First-principles data

Task: estimate the SevenNet-l3i5 (machine-learned potential) result for Al2Co5Pt in Amm2.
Answer: cell volume per atom 12.1 A^3/atom